{"formula": "a-SiO2 after densification", "case": "one CO2 molecule, at one cell's bottleneck, in a ring of 9 Si and 9 O atoms, centred 1.87 Å from the nearest atom of the undisturbed glass, closest contact O to O 2.25 Å", "xc": "PBE0-D3(BJ) on r2SCAN+rVV10 geometries", "remark": "not checked against measurements; the glass is a bond-switching model", "permeation energy barrier ΔE_perm (top of the easiest pathway through the glass, with the free gas as zero) [eV]": 2.68, "activation energy for diffusion, from the most stable site to the top of the easiest path through the glass [eV]": 2.26}
{"formula": "organosilicate glass (SiCOH) with two methyl groups to three Si (modelled as Si27C18O45H54)", "case": "one triplet O2 molecule, at one cell's bottleneck, centred 1.84 Å from the nearest atom of the undisturbed glass, closest contact O to H 2.23 Å", "xc": "rev-vdW-DF2 on r2SCAN+rVV10 geometries", "remark": "not checked against measurements; the glass is a bond-switching model; the search can miss sites where the gas takes an electron or reacts", "permeation energy barrier ΔE_perm (top of the easiest pathway through the glass, with the free gas as zero) [eV]": 0.41, "activation energy for diffusion, from the most stable site to the top of the easiest path through the glass [eV]": 0.58}